We ran HSE06 hybrid DFT on C8H5ClN2O6 (P-1, no. 2) and found that its calculated smallest valence-to-conduction band separation at the same k-point is 3.88 eV and its calculated band gap with SOC is 3.87 eV. We ran r2SCAN meta-GGA on KLi2SnF8 (P-1, no. 2) and found that its mean Bader charge on potassium atoms is 0.92 e, its mean Bader charge on lithium atoms is 0.92 e, its mean Bader charge on tin atoms is 2.85 e and its mean Bader charge on fluorine atoms is -0.70 e. When In3ICl2 (I4/mmm) is calculated with r2SCAN+rVV10, the convex hull distance ΔE_hull is 116 meV/atom, the cohesive energy is 2.73 eV per atom, the crystal density is 4.31 g/cm^3 and the ΔH_f (incl. SOC) is -0.720 eV per atom. We ran r2SCAN+U+rVV10 on RbScVCl6 (P-31c, no. 163) and found that its volume magnetization μ_0M is 0.13 T. When Rb4TlLa3S8 (R-3m, no. 166) is calculated with r2SCAN+rVV10, the La 4f orbital occupancy per atom is 0.2, the centre of gravity of the occupied La 4f states with respect to the top of the valence band is -0.52 eV, the S 3p orbital occupancy per atom is 4.9 and the centre of gravity of the occupied S 3p states with respect to the top of the valence band is -0.93 eV. When In2WO4 (P-3m1, no. 164) is calculated with r2SCAN+U, the O 2p orbital occupancy per atom is 4.8 and the centre of gravity of the occupied O 2p states with respect to the top of the valence band is -3.90 eV. We ran r2SCAN meta-GGA on CaYMn4Ge4 (P4/mmm, no. 123) and found that its mean Bader charge on calcium atoms is 1.42 e, its mean Bader charge on yttrium atoms is 1.70 e, its mean Bader charge on manganese atoms is 0.42 e and its mean Bader charge on germanium atoms is -1.20 e. When Sr2ZnSbP (P2_1/m, no. 11) is calculated with r2SCAN+rVV10, the P 3p orbital occupancy per atom is 4.9 and the centre of gravity of the occupied P 3p states with respect to the top of the valence band is -1.81 eV. When spinel CoRh2O4 is calculated with r2SCAN+U, the mean Co spin magnetic moment including the spin polarization it induces is 3 μ_B. We ran r2SCAN+SOC on BaGa2Cl8 (P2/c, no. 13) and found that its magnitude of the valence-band spin splitting is 0.00 meV, its spin-splitting coefficient α_VB is 0.00 eV Å, its CB spin splitting is 0.00 meV and its conduction-band spin-splitting coefficient α is 0.00 eV Å. When C10H16Cl2N4 (C2/c) is calculated with r2SCAN+rVV10, the elastic stiffness constant C46 is -1.7 GPa. We ran r2SCAN+rVV10 on La6Bi5Se (C2/m, no. 12) and found that its K_0 is 56 GPa. We ran r2SCAN meta-GGA on Ca2Cu4GaSn3 (P-4m2, no. 115) and found that its Ga quadrupolar coupling constant C_Q (absolute value) is 17.9 MHz and its highest Ga NQR frequency is 8.95 MHz. When C8H6CrO3 (P21/c) is calculated with r2SCAN+rVV10 shifted to the HSE06 gap, the E_onset (direct absorption, α = 1/μm) is 4.84 eV, the calculated onset energy in excess of the band gap E_g is 0.01 eV, the E_onset (direct absorption, α = 10/μm) is 4.93 eV, the direct optical absorption coefficient α at λ = 589 nm is 0.00 per μm and the ideal solar cell efficiency η (thickness L = 0.5 μm, direct absorption) is 0.0 %. We ran r2SCAN meta-GGA on Cs3LiP2O7 (C222_1, no. 20) and found that its atomic volume is 18.0 Å³/atom. We ran r2SCAN+rVV10 on BS2 (P21/c) and found that its average QTAIM atomic volume of B is 4.3 Å³ and its average QTAIM atomic volume of S is 28.4 Å³. When C10H2N4O8Pb3 (C2/c) is calculated with r2SCAN+rVV10 shifted to the HSE06 gap, the E_onset (direct absorption, α = 1/μm) is 4.36 eV, the calculated onset energy in excess of the band gap E_g is 0.17 eV, the E_onset (direct absorption, α = 10/μm) is 4.47 eV, the direct optical absorption coefficient α at λ = 589 nm is 0.00 per μm and the ideal solar cell efficiency η (thickness L = 0.5 μm, direct absorption) is 0.0 %. When Sr2Pt4CuAl3 (P-4m2, no. 115) is calculated with r2SCAN meta-GGA, the density of states at the Fermi level with spin-orbit coupling is 0.42 per eV per atom. We ran r2SCAN meta-GGA on Pd3PtSb (C2/m) and found that its Pd–Sb nearest-neighbor distance is 2.62 Å and its Pt–Sb nearest-neighbor distance is 2.64 Å. When HfWMn2 (P4/mmm, no. 123) is calculated with r2SCAN meta-GGA, the atomic volume is 14.3 Å³/atom. When Ni3Al2 (P4/mmm) is calculated with r2SCAN meta-GGA, the formation energy from the elements is -0.52 eV per atom. When Tm4B3C4 (P-1, no. 2) is calculated with r2SCAN meta-GGA, the ρλ figure of merit along the worst transport axis is 88.4 ×10⁻¹⁶ Ω m². When Rb2Na2GeS4 (C2/c) is calculated with r2SCAN+rVV10, the centre of gravity of the occupied S 3p states with respect to the top of the valence band is -1.29 eV. When C8H10O5 (P2_1, no. 4) is calculated with r2SCAN+rVV10, the shear modulus G is 8.2 GPa, the E is 21.0 GPa, the lateral contraction ratio ν is 0.29, the crystal density is 1.63 g/cm^3, the inverse volume compressibility is 16.4 GPa and the universal anisotropy is 0.65. We ran r2SCAN meta-GGA on V3PtC (Pm-3m) and found that its CIELAB lightness is 78, its a* value is 5, its CIELAB yellow-blue coordinate b* is -2 and its C* value in CIELAB color space is 6. We ran r2SCAN meta-GGA on Sc4MnRu3 (I4/mmm) and found that its mean Bader charge on scandium atoms is 1.46 e, its mean Bader charge on manganese atoms is -0.53 e and its mean Bader charge on ruthenium atoms is -1.77 e. We ran r2SCAN meta-GGA on ScTiAl6 (P4/mmm, no. 123) and found that its Sc 3d orbital occupancy per atom is 2.3, its occupied Sc 3d band centre relative to E_F is -2.29 eV, its Ti 3d orbital occupancy per atom is 3.2, its occupied Ti 3d band centre relative to E_F is -2.11 eV, its Al 3p orbital occupancy per atom is 2.2 and its occupied Al 3p band centre relative to E_F is -4.02 eV. When 6H-Ba3GdRu2O9 is calculated with r2SCAN meta-GGA, the total magnetic moment per atom is 0.00 Bohr magnetons per atom. We ran r2SCAN+U+rVV10 on Cs2RbMn2Cl7 (I4/mmm, no. 139) and found that its average QTAIM atomic volume of Cs is 37.2 Å³, its average QTAIM atomic volume of Rb is 27.3 Å³, its average QTAIM atomic volume of Mn is 11.2 Å³ and its average QTAIM atomic volume of Cl is 30.7 Å³. When CsPbI2Br (I4/mcm, no. 140) is calculated with r2SCAN+rVV10 shifted to the HSE06 gap, the n(0) is 2.21, the high-frequency relative permittivity is 4.86, the refractive index at 589 nm is 2.51, the long-wavelength birefringence is 0.131, the Δn(589 nm) is 0.235 and the E_onset (direct absorption, α = 1/μm) is 2.19 eV. We ran r2SCAN meta-GGA on Ba2P2TeO9 (P-1, no. 2) and found that its Ba 5p orbital occupancy per atom is 5.9, its centre of gravity of the occupied Ba 5p states with respect to the top of the valence band is -10.14 eV, its P 3p orbital occupancy per atom is 1.1, its centre of gravity of the occupied P 3p states with respect to the top of the valence band is -4.71 eV, its Te 5s orbital occupancy per atom is 1.5 and its centre of gravity of the occupied Te 5s states with respect to the top of the valence band is -8.49 eV. When Sr2PdTiO6 (I4/m, no. 87) is calculated with r2SCAN meta-GGA, the electron effective mass for density of states calculations is 1.7 m_0, the effective density of states for electrons at T = 300 K is 5.5e+19 cm^-3, the energy offset of the second conduction band from the first is 0.08 eV, the m_h is 2.7 m_0, the m*_DOS,h is 9.3 m_0 and the valence-band effective DOS at 300 K is 7.1e+20 cm^-3.